Computed values

crystal  symmetry  system  theory  result
ClCsKO2  Cm  in the CsRbO2Cl lattice  hybrid DFT (HSE06)  frequency of the lowest Γ-point optical mode (negative values denote imaginary frequencies) 54.96 1/cm
AlGaScZn  Pmmm  -  HISS  frequency of the lowest Γ-point optical mode (negative values denote imaginary frequencies) 128.9 1/cm
F6InLa  Fm-3m  +2% equibiaxial strain in (001)  vdW-DF3-opt1  frequency of the lowest Γ-point optical mode (negative values denote imaginary frequencies) 40.12 1/cm
AlNbO4  Pnc2  +0.8% uniaxial strain along [100]  DFT (r2SCAN)  frequency of the lowest Γ-point optical mode (negative values denote imaginary frequencies) 148.8 1/cm
Ge2Pb3Sn  Imm2  -  DFT-PBEsol  frequency of the lowest Γ-point optical mode (negative values denote imaginary frequencies) 11.49 1/cm
CdSnTe4Zn2  C2/m  +2% equibiaxial strain in (010)  DFT (r2SCAN)  frequency of the lowest Γ-point optical mode (negative values denote imaginary frequencies) -47.96 1/cm
InScSe3  P21/m  -  DFT (r2SCAN)  frequency of the lowest Γ-point optical mode (negative values denote imaginary frequencies) 26.60 1/cm; mean high-frequency relative permittivity 6.629; zero-frequency electronic refractive index (directional average) 2.575
HfTi4S3Se7  P3m1  on the lattice of HfSn4S3Se7  r2SCAN+D3(BJ)  frequency of the lowest Γ-point optical mode (negative values denote imaginary frequencies) -35.12 1/cm
Cu4Ni  I4/m  +2.4% equibiaxial strain in (001)  DFT (LDA)  frequency of the lowest Γ-point optical mode (negative values denote imaginary frequencies) 165.5 1/cm
ordered CuGa0.5Al0.5S1.5Se0.5  P1  in the Cu2InAlS3Se lattice  DFT-PBEsol  frequency of the lowest Γ-point optical mode (negative values denote imaginary frequencies) 76.75 1/cm
La2Zn  Cmcm  -  DFT-PBEsol  frequency of the lowest Γ-point optical mode (negative values denote imaginary frequencies) 15.20 1/cm
FeIrP2Sr  I-4m2  -  MACE-MPA-0 (machine-learned potential)  frequency of the lowest Γ-point optical mode (negative values denote imaginary frequencies) 90.58 1/cm
Cd4Mo  Im-3m  in the MoIn4 lattice  DFT (r2SCAN)  frequency of the lowest Γ-point optical mode (negative values denote imaginary frequencies) 26.77 1/cm
CuLiS4Sc2  I-42m  in the LiCuSc2Se4 lattice  DFT (LDA)  frequency of the lowest Γ-point optical mode (negative values denote imaginary frequencies) 87.39 1/cm
Bi2CaMgRb2  P-4m2  -  SOGGA  frequency of the lowest Γ-point optical mode (negative values denote imaginary frequencies) 50.20 1/cm
MgZn4Te5  I-4m2  -  PET-MAD-S 1.6 (machine-learned potential)  frequency of the lowest Γ-point optical mode (negative values denote imaginary frequencies) 39.12 1/cm; Tr(κL)/3 at 300 K 18.09 W/mK; lattice contribution to the thermal conductivity normal to the c axis at 300 K 21.09 W/mK; average κL at 300 K (isotopically pure) 18.81 W/mK
wurtzite Si0.5Ge0.5  -  -  AM05  frequency of the lowest Γ-point optical mode (negative values denote imaginary frequencies) 68.54 1/cm
ordered HgS0.4Se0.6  R3m  -  DFT (r2SCAN)  frequency of the lowest Γ-point optical mode (negative values denote imaginary frequencies) 16.22 1/cm
ordered Cs0.5Rb0.5LiS  P4mm  -  r2SCAN+D3(BJ)-ATM  frequency of the lowest Γ-point optical mode (negative values denote imaginary frequencies) 68.49 1/cm; mean high-frequency relative permittivity 3.722; zero-frequency electronic refractive index (directional average) 1.929; optical anisotropy Δn (ne − no) -0.035
Ga2N4SnZn  I-42m  -  PET-OMat-S (machine-learned potential)  frequency of the lowest Γ-point optical mode (negative values denote imaginary frequencies) 157.5 1/cm
Bi2CaO6  P-31m  -0.5% equibiaxial strain in (0001)  DFT-PBEsol  frequency of the lowest Γ-point optical mode (negative values denote imaginary frequencies) 71.23 1/cm
L12 Rh3Ta  -  [001] axis strained uniaxially by +2.4%  DFT-PBEsol  frequency of the lowest Γ-point optical mode (negative values denote imaginary frequencies) 117.5 1/cm
CsKS  P42/mmc  on the lattice of CsRbS  GAM  frequency of the lowest Γ-point optical mode (negative values denote imaginary frequencies) 43.75 1/cm
ordered Rb0.5K2.5P  P3m1  -  DFT-PBEsol  frequency of the lowest Γ-point optical mode (negative values denote imaginary frequencies) 51.02 1/cm
Al4As3BBi2  R3m  -  PET-OMat-S (machine-learned potential)  frequency of the lowest Γ-point optical mode (negative values denote imaginary frequencies) 26.65 1/cm
InNaSe2  P-3m1  -3% equibiaxial strain in (0001)  DFT-PBEsol  frequency of the lowest Γ-point optical mode (negative values denote imaginary frequencies) 108.9 1/cm
Al3InSb5Tl  Imm2  -  DFT (LDA)  frequency of the lowest Γ-point optical mode (negative values denote imaginary frequencies) 29.23 1/cm
InO6Sr2Ta  Fm-3m  in the Sr2FeTaO6 lattice  DFT (r2SCAN)  frequency of the lowest Γ-point optical mode (negative values denote imaginary frequencies) -203.9 1/cm
B2GaP3  P3m1  -  SevenNet-0 (machine-learned potential)  frequency of the lowest Γ-point optical mode (negative values denote imaginary frequencies) 104.6 1/cm
D022 Ga3Nb  -  uniaxial [001] strain of +1.6%, laterally clamped  PET-OMat-S (machine-learned potential)  frequency of the lowest Γ-point optical mode (negative values denote imaginary frequencies) 80.90 1/cm
Au5In  P-62m  -  DFT (r2SCAN)  frequency of the lowest Γ-point optical mode (negative values denote imaginary frequencies) 43.01 1/cm
CaGa3Ge  Cm  -  DFT-PBEsol  frequency of the lowest Γ-point optical mode (negative values denote imaginary frequencies) 59.00 1/cm; electron-phonon mass enhancement parameter λ 0.701; electronic MFP λe (T = 300 K) 5.526 nm